At the r2SCAN+rVV10 level, a film of P6$_3$mc ZnO(10$\bar{1}$0) on I4$_1$/a CaMoO$_4$(101) shows a work of separation of 1.04 J/m², a shortest distance across of 1.99 Å and an interface dipole of 1.45 eV.